Computed values

crystal	space group	method	result
Ca<sub>3</sub>FeO<sub>6</sub>Rh	R-3c	r2SCAN+U	zz component of the Ca electric-field-gradient tensor in its principal axis system -1.81 ×10²¹ V/m²; η<sub>Q</sub>(Ca) 0.48; magnitude of the Ca quadrupole coupling constant 1.79 MHz; highest nuclear quadrupole resonance frequency of calcium 0.374 MHz; zz component of the Fe electric-field-gradient tensor in its principal axis system -6.44 ×10²¹ V/m²; η<sub>Q</sub>(Fe) 0.00
Au<sub>6</sub>CuPd<sub>5</sub>	Immm	r2SCAN meta-GGA	zz component of the Cu electric-field-gradient tensor in its principal axis system 0.62 ×10²¹ V/m²; η<sub>Q</sub>(Cu) 0.40; magnitude of the Cu quadrupole coupling constant 3.28 MHz; highest nuclear quadrupole resonance frequency of copper 1.68 MHz
Ag<sub>2</sub>Br<sub>6</sub>CuPb	P1	r2SCAN+U+rVV10	zz component of the Pb electric-field-gradient tensor in its principal axis system -7.02 ×10²¹ V/m²; η<sub>Q</sub>(Pb) 0.44; zz component of the Cu electric-field-gradient tensor in its principal axis system -7.98 ×10²¹ V/m²; η<sub>Q</sub>(Cu) 0.02; magnitude of the Cu quadrupole coupling constant 42.4 MHz; highest nuclear quadrupole resonance frequency of copper 21.2 MHz
V6MnFe	Pm-3	r2SCAN meta-GGA	zz component of the V electric-field-gradient tensor in its principal axis system 4.64 ×10²¹ V/m²; η<sub>Q</sub>(V) 0.01; magnitude of the V quadrupole coupling constant 5.83 MHz; highest nuclear quadrupole resonance frequency of vanadium 1.25 MHz; zz component of the Mn electric-field-gradient tensor in its principal axis system 0.00 ×10²¹ V/m²; zz component of the Fe electric-field-gradient tensor in its principal axis system 0.00 ×10²¹ V/m²
AsPt<sub>3</sub>Sr	P4mm	r2SCAN meta-GGA	zz component of the Sr electric-field-gradient tensor in its principal axis system 1.59 ×10²¹ V/m²; η<sub>Q</sub>(Sr) 0.00; magnitude of the Sr quadrupole coupling constant 11.7 MHz; highest nuclear quadrupole resonance frequency of strontium 1.95 MHz; zz component of the As electric-field-gradient tensor in its principal axis system -2.24 ×10²¹ V/m²; η<sub>Q</sub>(As) 0.00
BiInSr	P3m1	r2SCAN+rVV10	zz component of the Sr electric-field-gradient tensor in its principal axis system 2.50 ×10²¹ V/m²; η<sub>Q</sub>(Sr) 0.00; magnitude of the Sr quadrupole coupling constant 18.4 MHz; highest nuclear quadrupole resonance frequency of strontium 3.07 MHz; zz component of the In electric-field-gradient tensor in its principal axis system -6.76 ×10²¹ V/m²; η<sub>Q</sub>(In) 0.00
GeTi	Pnma	r2SCAN meta-GGA	zz component of the Ti electric-field-gradient tensor in its principal axis system -0.80 ×10²¹ V/m²; η<sub>Q</sub>(Ti) 0.43; magnitude of the Ti quadrupole coupling constant 4.79 MHz; highest nuclear quadrupole resonance frequency of titanium 1.01 MHz; zz component of the Ge electric-field-gradient tensor in its principal axis system -5.58 ×10²¹ V/m²; η<sub>Q</sub>(Ge) 0.94
KCuAlF6	Pnma	r2SCAN+U	zz component of the K electric-field-gradient tensor in its principal axis system 0.90 ×10²¹ V/m²; η<sub>Q</sub>(K) 0.86; magnitude of the K quadrupole coupling constant 1.31 MHz; highest nuclear quadrupole resonance frequency of potassium 0.734 MHz; zz component of the Cu electric-field-gradient tensor in its principal axis system 26.9 ×10²¹ V/m²; η<sub>Q</sub>(Cu) 0.26
LaRh<sub>4</sub>Sb<sub>3</sub>Sr<sub>2</sub>	P-4m2	r2SCAN meta-GGA	zz component of the Sr electric-field-gradient tensor in its principal axis system 2.63 ×10²¹ V/m²; η<sub>Q</sub>(Sr) 0.52; magnitude of the Sr quadrupole coupling constant 19.4 MHz; highest nuclear quadrupole resonance frequency of strontium 3.16 MHz; zz component of the La electric-field-gradient tensor in its principal axis system 24.4 ×10²¹ V/m²; η<sub>Q</sub>(La) 0.00
F<sub>7</sub>Tl<sub>3</sub>Zn<sub>2</sub>	I4/mmm	r2SCAN meta-GGA	zz component of the Zn electric-field-gradient tensor in its principal axis system -1.71 ×10²¹ V/m²; η<sub>Q</sub>(Zn) 0.00; magnitude of the Zn quadrupole coupling constant 5.03 MHz; highest nuclear quadrupole resonance frequency of zinc 1.51 MHz
CoSb3	Im-3	r2SCAN meta-GGA	zz component of the Co electric-field-gradient tensor in its principal axis system -1.75 ×10²¹ V/m²; η<sub>Q</sub>(Co) 0.00; magnitude of the Co quadrupole coupling constant 17.8 MHz; highest nuclear quadrupole resonance frequency of cobalt 3.81 MHz; zz component of the Sb electric-field-gradient tensor in its principal axis system -17.2 ×10²¹ V/m²; η<sub>Q</sub>(Sb) 0.64
C<sub>12</sub>H<sub>11</sub>ClN<sub>2</sub>O<sub>8</sub>	C2/c	r2SCAN+rVV10	zz component of the N electric-field-gradient tensor in its principal axis system 2.17 ×10²¹ V/m²; η<sub>Q</sub>(N) 0.86; magnitude of the N quadrupole coupling constant 1.07 MHz; highest nuclear quadrupole resonance frequency of nitrogen 1.04 MHz; zz component of the Cl electric-field-gradient tensor in its principal axis system -0.25 ×10²¹ V/m²; η<sub>Q</sub>(Cl) 0.48
Ga<sub>3</sub>Ge<sub>2</sub>Mg<sub>3</sub>Zn	P-62m	r2SCAN meta-GGA	zz component of the Ge electric-field-gradient tensor in its principal axis system -6.73 ×10²¹ V/m²; η<sub>Q</sub>(Ge) 0.00; magnitude of the Ge quadrupole coupling constant 31.9 MHz; highest nuclear quadrupole resonance frequency of germanium 5.32 MHz
Al<sub>4</sub>RhZn	I4<sub>1</sub>/amd	r2SCAN meta-GGA	zz component of the Rh electric-field-gradient tensor in its principal axis system -0.42 ×10²¹ V/m²; η<sub>Q</sub>(Rh) 0.00; zz component of the Zn electric-field-gradient tensor in its principal axis system 0.60 ×10²¹ V/m²; η<sub>Q</sub>(Zn) 0.00; magnitude of the Zn quadrupole coupling constant 1.76 MHz; highest nuclear quadrupole resonance frequency of zinc 0.527 MHz
Br<sub>8</sub>CdCs<sub>3</sub>Na<sub>3</sub>	R-3m	r2SCAN+rVV10	zz component of the Cs electric-field-gradient tensor in its principal axis system -12.4 ×10²¹ V/m²; η<sub>Q</sub>(Cs) 0.26; magnitude of the Cs quadrupole coupling constant 1.03 MHz; highest nuclear quadrupole resonance frequency of cesium 0.218 MHz; zz component of the Na electric-field-gradient tensor in its principal axis system 0.30 ×10²¹ V/m²; η<sub>Q</sub>(Na) 0.01
AgIn<sub>3</sub>	Pm-3m	r2SCAN meta-GGA	zz component of the Ag electric-field-gradient tensor in its principal axis system -0.99 ×10²¹ V/m²; η<sub>Q</sub>(Ag) 0.00
AcBi<sub>2</sub>BrO<sub>4</sub>	P4/mmm	r2SCAN meta-GGA	zz component of the Bi electric-field-gradient tensor in its principal axis system -15.7 ×10²¹ V/m²; η<sub>Q</sub>(Bi) 0.00; magnitude of the Bi quadrupole coupling constant 160 MHz; highest nuclear quadrupole resonance frequency of bismuth 26.7 MHz; zz component of the Ac electric-field-gradient tensor in its principal axis system -41.0 ×10²¹ V/m²; η<sub>Q</sub>(Ac) 0.00
CsLiLa2Te4	Cmcm	r2SCAN+rVV10	zz component of the Cs electric-field-gradient tensor in its principal axis system -2.09 ×10²¹ V/m²; η<sub>Q</sub>(Cs) 0.78; magnitude of the Cs quadrupole coupling constant 0.174 MHz; highest nuclear quadrupole resonance frequency of cesium 0.035 MHz; zz component of the Li electric-field-gradient tensor in its principal axis system -0.053 ×10²¹ V/m²; η<sub>Q</sub>(Li) 0.08
ordered Rb<sub>0.5</sub>K<sub>1.5</sub>CuAs	Pm	r2SCAN+rVV10	zz component of the Rb electric-field-gradient tensor in its principal axis system -3.80 ×10²¹ V/m²; η<sub>Q</sub>(Rb) 0.20; magnitude of the Rb quadrupole coupling constant 12.3 MHz; highest nuclear quadrupole resonance frequency of rubidium 6.18 MHz; zz component of the Cu electric-field-gradient tensor in its principal axis system -8.95 ×10²¹ V/m²; η<sub>Q</sub>(Cu) 0.02
TiVW	P4/nmm	r2SCAN meta-GGA	zz component of the Ti electric-field-gradient tensor in its principal axis system -0.03 ×10²¹ V/m²; zz component of the V electric-field-gradient tensor in its principal axis system -0.49 ×10²¹ V/m²; η<sub>Q</sub>(V) 0.00; magnitude of the V quadrupole coupling constant 0.618 MHz; highest nuclear quadrupole resonance frequency of vanadium 0.132 MHz; zz component of the W electric-field-gradient tensor in its principal axis system 8.79 ×10²¹ V/m²
indium titanate	Cmcm	r2SCAN meta-GGA	zz component of the In electric-field-gradient tensor in its principal axis system 9.60 ×10²¹ V/m²; η<sub>Q</sub>(In) 0.96; magnitude of the In quadrupole coupling constant 179 MHz; highest nuclear quadrupole resonance frequency of indium 27.5 MHz; zz component of the Ti electric-field-gradient tensor in its principal axis system 3.69 ×10²¹ V/m²; η<sub>Q</sub>(Ti) 0.43
Ce<sub>2</sub>N<sub>6</sub>NpTa	P2<sub>1</sub>/c	r2SCAN meta-GGA	zz component of the Ta electric-field-gradient tensor in its principal axis system 10.5 ×10²¹ V/m²; η<sub>Q</sub>(Ta) 0.91; magnitude of the Ta quadrupole coupling constant 802 MHz; highest nuclear quadrupole resonance frequency of tantalum 157 MHz
CCa<sub>2</sub>Co	I-42d	r2SCAN meta-GGA	zz component of the Ca electric-field-gradient tensor in its principal axis system -7.44 ×10²¹ V/m²; η<sub>Q</sub>(Ca) 0.03; magnitude of the Ca quadrupole coupling constant 7.34 MHz; highest nuclear quadrupole resonance frequency of calcium 1.57 MHz; zz component of the Co electric-field-gradient tensor in its principal axis system -8.62 ×10²¹ V/m²; η<sub>Q</sub>(Co) 0.04
F<sub>12</sub>ThZr<sub>2</sub>	C2/m	r2SCAN meta-GGA	zz component of the Th electric-field-gradient tensor in its principal axis system 11.0 ×10²¹ V/m²; η<sub>Q</sub>(Th) 0.70; magnitude of the Th quadrupole coupling constant 824 MHz; highest nuclear quadrupole resonance frequency of thorium 229 MHz
Ba<sub>3</sub>Lu<sub>2</sub>O<sub>9</sub>W	P-3m1	r2SCAN meta-GGA	zz component of the Lu electric-field-gradient tensor in its principal axis system 0.093 ×10²¹ V/m²; η<sub>Q</sub>(Lu) 0.00; magnitude of the Lu quadrupole coupling constant 7.88 MHz; highest nuclear quadrupole resonance frequency of lutetium 1.69 MHz; zz component of the W electric-field-gradient tensor in its principal axis system 3.28 ×10²¹ V/m²; η<sub>Q</sub>(W) 0.00
CuAt2O6	P21	r2SCAN+U	zz component of the Cu electric-field-gradient tensor in its principal axis system -18.4 ×10²¹ V/m²; η<sub>Q</sub>(Cu) 0.07; magnitude of the Cu quadrupole coupling constant 97.7 MHz; highest nuclear quadrupole resonance frequency of copper 48.9 MHz
C13H9N5O5Zn	C2/c	r2SCAN+rVV10	zz component of the Zn electric-field-gradient tensor in its principal axis system 9.12 ×10²¹ V/m²; η<sub>Q</sub>(Zn) 0.86; magnitude of the Zn quadrupole coupling constant 26.9 MHz; highest nuclear quadrupole resonance frequency of zinc 7.28 MHz
CuMg<sub>2</sub>Sn	P2<sub>1</sub>/m	r2SCAN meta-GGA	zz component of the Cu electric-field-gradient tensor in its principal axis system 1.93 ×10²¹ V/m²; η<sub>Q</sub>(Cu) 0.11; magnitude of the Cu quadrupole coupling constant 10.3 MHz; highest nuclear quadrupole resonance frequency of copper 5.15 MHz; zz component of the Sn electric-field-gradient tensor in its principal axis system 11.5 ×10²¹ V/m²; η<sub>Q</sub>(Sn) 0.51
LaBi3V4O16	C222	r2SCAN meta-GGA	zz component of the La electric-field-gradient tensor in its principal axis system -1.89 ×10²¹ V/m²; η<sub>Q</sub>(La) 0.27; magnitude of the La quadrupole coupling constant 9.43 MHz; highest nuclear quadrupole resonance frequency of lanthanum 2.01 MHz
LiO<sub>6</sub>RuSr<sub>3</sub>	R-3c	r2SCAN meta-GGA	zz component of the O electric-field-gradient tensor in its principal axis system 5.74 ×10²¹ V/m²; η<sub>Q</sub>(O) 0.05; magnitude of the O quadrupole coupling constant 3.56 MHz; highest nuclear quadrupole resonance frequency of oxygen 1.07 MHz
BBr<sub>3</sub>P<sub>4</sub>S<sub>3</sub>	P2<sub>1</sub>/m	r2SCAN+rVV10	zz component of the B electric-field-gradient tensor in its principal axis system 0.164 ×10²¹ V/m²; η<sub>Q</sub>(B) 0.59; magnitude of the B quadrupole coupling constant 0.161 MHz; highest nuclear quadrupole resonance frequency of boron 0.085 MHz
Pd<sub>2</sub>SnTe<sub>3</sub>	P-3m1	r2SCAN+rVV10	zz component of the Sn electric-field-gradient tensor in its principal axis system -1.43 ×10²¹ V/m²; η<sub>Q</sub>(Sn) 0.00; zz component of the Te electric-field-gradient tensor in its principal axis system -7.03 ×10²¹ V/m²; η<sub>Q</sub>(Te) 0.13